## Cd1 Cu2 S2 Se2 Si1 (Fmm2)
GGA-PBEsol results
transverse speed of sound in a polycrystal: 2.347 km/s
elastic Debye temperature: 287.9 K

## Sn2Pb3Si3 (Amm2)
LDA results
transverse speed of sound in a polycrystal: 2.020 km/s
elastic Debye temperature: 218.3 K

## Ag1 Al2 Li1 Se3 Te1 (P1)
GGA-PBEsol results
transverse speed of sound in a polycrystal: 1.961 km/s
elastic Debye temperature: 224.4 K

## Ni2 Pt1 Ru3 (P3m1)
GGA-PBEsol results
transverse speed of sound in a polycrystal: 3.063 km/s
elastic Debye temperature: 435.4 K

## As2 Ba3 H3 Mg3 Sb1 (R3)
PET-MAD-S 1.6 (machine-learned potential) results
transverse speed of sound in a polycrystal: 2.366 km/s
elastic Debye temperature: 271.4 K

## As2 Ca1 Cr2 (P-3m1)
HSE06 results
remark: not the ground state
transverse speed of sound in a polycrystal: 2.704 km/s
elastic Debye temperature: 320.8 K

## Rh1 Ru3 (Pm-3m)
PET-OMAD-S (machine-learned potential) results
transverse speed of sound in a polycrystal: 4.077 km/s
elastic Debye temperature: 566.1 K

## As1 Ge2 Mg2 P3 (C2)
MACE-MPA-0 (machine-learned potential) results
transverse speed of sound in a polycrystal: 2.652 km/s
elastic Debye temperature: 312.0 K